Simulation summary

When Rb6Cl5Br (Cmmm, no. 65) is calculated with DFT (PBE) (remark: doubtful: it includes the strain energy of another functional's geometry), the heat of formation is -1.89 eV atom⁻¹.
When Hf6C5N (P-3m1, no. 164) is calculated with r2SCAN meta-GGA (remark: doubtful), the heat of formation is -1.35 eV atom⁻¹.